## Sc<sub>4</sub>NiPt<sub>2</sub>Pd (R-3m, #166)
MACE-MPA-0 (machine-learned potential) results
lowest optical phonon at the zone centre (negative if imaginary): 48.98 cm⁻¹

## Zr2ZnAl (Pmmm)
HSE12 results
lowest optical phonon at the zone centre (negative if imaginary): 119.3 cm⁻¹

## Ti<sub>2</sub>Ag<sub>5</sub> (I4/mmm, #139)
PET-OMat-S (machine-learned potential) results
lowest optical phonon at the zone centre (negative if imaginary): 52.16 cm⁻¹

## Ca<sub>2</sub>Ir<sub>2</sub>In (Immm, #71)
PET-OMAD-S (machine-learned potential) results
lowest optical phonon at the zone centre (negative if imaginary): 96.01 cm⁻¹

## ZrFeH (Pmma, #51)
SevenNet-l3i5 (machine-learned potential) results
lowest optical phonon at the zone centre (negative if imaginary): 115.8 cm⁻¹

## SrTiH<sub>4</sub> (R-3m, #166), under an applied pressure of 6 GPa
PET-MAD-S 1.6 (machine-learned potential) results
lowest optical phonon at the zone centre (negative if imaginary): 151.2 cm⁻¹

## lithium orthoniobate (Li<sub>3</sub>NbO<sub>4</sub>) (P2/c, #13)
PET-OMAD-S (machine-learned potential) results
lowest optical phonon at the zone centre (negative if imaginary): 105.6 cm⁻¹

## ZrIrSb (P-62m, #189)
PET-MAD-S 1.6 (machine-learned potential) results
lowest optical phonon at the zone centre (negative if imaginary): -56.63 cm⁻¹

## Ti3V2N4 (C2/m)
PBEsol results
lowest optical phonon at the zone centre (negative if imaginary): 191.2 cm⁻¹

## Cd<sub>2</sub>PtO<sub>4</sub> (Cmmm, #65)
PBEsol results
lowest optical phonon at the zone centre (negative if imaginary): 69.59 cm⁻¹

## Nb<sub>5</sub>As (Cmmm, #65)
PET-OMat-S (machine-learned potential) results
lowest optical phonon at the zone centre (negative if imaginary): 64.03 cm⁻¹

## ordered Ba<sub>0.5</sub>Sr<sub>0.5</sub>Al<sub>2</sub>O<sub>4</sub> (P-31m, #162)
PBEsol results
lowest optical phonon at the zone centre (negative if imaginary): 80.30 cm⁻¹

## PtS (P42/mmc), +0.75% biaxial strain in the (001) plane
PET-OMAD-S (machine-learned potential) results
lowest optical phonon at the zone centre (negative if imaginary): 104.6 cm⁻¹

## CaCoNi<sub>2</sub>Ga<sub>4</sub> (R-3m, #166)
PBEsol results
lowest optical phonon at the zone centre (negative if imaginary): 87.77 cm⁻¹

## PtPd<sub>3</sub>Ga<sub>4</sub> (R3, #146)
SevenNet-l3i5 (machine-learned potential) results
lowest optical phonon at the zone centre (negative if imaginary): 71.82 cm⁻¹

## Ni<sub>2</sub>Pt<sub>7</sub> (Fmmm, #69)
PET-OMat-S (machine-learned potential) results
lowest optical phonon at the zone centre (negative if imaginary): 77.23 cm⁻¹

## Ta4Mo2C3 (P3m1)
HSE06 results
lowest optical phonon at the zone centre (negative if imaginary): 62.24 cm⁻¹

## Rb<sub>2</sub>FeSe<sub>2</sub>O<sub>6</sub> (R-3m, #166)
MACE-MPA-0 (machine-learned potential) results
lowest optical phonon at the zone centre (negative if imaginary): 58.16 cm⁻¹

## gamma titanium aluminide, +2.25% [110] uniaxial strain, lateral dimensions fixed
PBEsol results
lowest optical phonon at the zone centre (negative if imaginary): 258.0 cm⁻¹

## ordered AgCl<sub>0.5</sub>I<sub>0.5</sub> (P3m1, #156), ε_[11-20] = +1%, uniaxial
PBEsol results
lowest optical phonon at the zone centre (negative if imaginary): 16.21 cm⁻¹

## Nb<sub>4</sub>GaC<sub>2</sub> (R-3m, #166)
PBEsol results
lowest optical phonon at the zone centre (negative if imaginary): 73.22 cm⁻¹

## MoPd<sub>5</sub> (P-62m, #189)
PBEsol results
lowest optical phonon at the zone centre (negative if imaginary): 111.5 cm⁻¹

## Ca<sub>2</sub>Ir<sub>4</sub>GaSi<sub>3</sub> (P-4m2, #115)
PBEsol results
lowest optical phonon at the zone centre (negative if imaginary): 60.59 cm⁻¹

## Sc<sub>5</sub>OsPd<sub>4</sub> (P4/mmm, #123)
PBEsol results
lowest optical phonon at the zone centre (negative if imaginary): 48.68 cm⁻¹

## BaSrAg2P2 (P-3m1)
MACE-MPA-0 (machine-learned potential) results
lowest optical phonon at the zone centre (negative if imaginary): 71.25 cm⁻¹

## V2CTe (P63/mmc)
HSE12s results
lowest optical phonon at the zone centre (negative if imaginary): 69.96 cm⁻¹

## MoNi<sub>7</sub> (P-6m2, #187)
EAM (force field) results
lowest optical phonon at the zone centre (negative if imaginary): 82.13 cm⁻¹

## PbCdSn<sub>2</sub>Te<sub>4</sub> (P2/m, #10)
PET-OMAD-S (machine-learned potential) results
lowest optical phonon at the zone centre (negative if imaginary): 23.58 cm⁻¹

## BaAu<sub>5</sub>Zn (I-4m2, #119)
MACE-MPA-0 (machine-learned potential) results
lowest optical phonon at the zone centre (negative if imaginary): 12.05 cm⁻¹

## Ca<sub>2</sub>ZrPdO<sub>6</sub> (Fm-3m, #225)
MACE-MPA-0 (machine-learned potential) results
lowest optical phonon at the zone centre (negative if imaginary): -217.2 cm⁻¹

## TiNi<sub>3</sub> (R-3m, #166)
PET-OMat-S (machine-learned potential) results
lowest optical phonon at the zone centre (negative if imaginary): 129.7 cm⁻¹

## IrCu<sub>12</sub>Ga<sub>3</sub> (P4/mmm, #123)
SevenNet-0 (machine-learned potential) results
lowest optical phonon at the zone centre (negative if imaginary): 36.16 cm⁻¹